{"compound": "zinc-blende GaSb", "space_group": "F-43m", "system": "+2% biaxial strain in the (001) plane", "method": "SevenNet-0 (machine-learned potential)", "strain energy per atom [meV atom⁻¹]": 3.922, "average of the two in-plane principal stresses (tension taken as positive) [GPa]": 1.025}
{"compound": "CrBr3", "system": "two-dimensional crystal", "method": "SCAN", "electron affinity [eV]": 4.40}
{"compound": "Ru6TaN7", "space_group": "R-3, no. 148", "method": "PBEsol", "remark": "doubtful: the average over energy may be far from the value at the Fermi level itself, and can even change the other way", "density of states within about 0.4 eV of the Fermi energy [states/eV per atom]": 0.500}
{"compound": "Al2SbBr", "space_group": "Cm, no. 8", "method": "PBE+D3(BJ)", "average distance from the Al site to its first coordination shell [Å]": 2.649}
{"compound": "hexagonal close-packed Li", "system": "uniaxial strain ε = +2% along [11-20]", "method": "MEAM (force field)", "softest optical mode frequency at q = 0 (negative if unstable) [cm⁻¹]": 119.2}
{"compound": "AgMg", "space_group": "R-3m, no. 166", "system": "under biaxial strain of -4.5% in the (0001) plane, other dimensions fixed", "method": "LDA", "softest optical mode frequency at q = 0 (negative if unstable) [cm⁻¹]": 131.1}
{"compound": "GaAgSeTe", "space_group": "Cc, no. 9", "system": "ε_biax = +2.4% in the (001) plane", "method": "PBEsol", "maximum first-shell bond length around selenium [Å]": 2.632, "lattice strain perpendicular to the (001) planes [%]": -3.457}
{"compound": "orthorhombic Al6Mn", "experimental value": "band gap = 0 eV (metallic, no gap)", "method": "revPBE", "theoretical electronic band gap [eV]": 0.00}
{"compound": "MgSO", "space_group": "R3m, no. 160", "system": "under biaxial strain of +1.6% in the (0001) plane, other dimensions fixed", "method": "optB86b-vdW", "strain energy per atom [meV atom⁻¹]": 3.500, "average of the two in-plane principal stresses (tension taken as positive) [GPa]": 2.533}
{"compound": "Cs3BrI2", "space_group": "I4/mmm, no. 139", "method": "SevenNet-l3i5 (machine-learned potential)", "formation energy from the elements [eV/atom]": -1.73}
{"compound": "CaF2", "space_group": "Fm-3m", "system": "+1.5% uniaxial strain along [110]", "experimental value": "unstrained CaF2 (fluorite, Fm-3m): density = 3.181 g/cm³ (293 K, X-ray density)", "method": "r²SCAN", "mass density [g/cm³]": 3.182, "nearest-neighbor distance averaged over all atoms [Å]": 2.353, "shortest bond length from Ca to its first coordination sphere [Å]": 2.353, "maximum first-shell bond length around calcium [Å]": 2.377, "average transverse strain [%]": -0.446}
{"compound": "Au", "space_group": "Fm-3m, no. 225", "method": "r²SCAN", "total DOS at the Fermi energy [states/eV per atom]": 0.274, "average Fermi velocity [10⁵ m/s]": 14.26}
{"compound": "CrHfN2", "space_group": "P4/mmm", "method": "LDA (VWN)", "net magnetization [Bohr magnetons per atom]": 0.70}
{"compound": "In5P2As2Sb", "space_group": "Imm2, no. 44", "system": "ε_biax = -1.5% in the (001) plane", "method": "PET-OMAD-S+D3(BJ) (machine-learned potential)", "strain energy per atom [meV atom⁻¹]": 2.522, "average of the two in-plane principal stresses (tension taken as positive) [GPa]": -1.002}
{"compound": "ZrF4", "space_group": "P2/c, no. 13", "method": "GLLB-SC", "remark": "doubtful", "me* [m0]": 5.75}
{"compound": "RuIr2NbO8", "space_group": "Cmm2", "system": "-0.8% uniaxial strain along [001]", "method": "PBE", "atomic volume [Å^3/atom]": 11.2}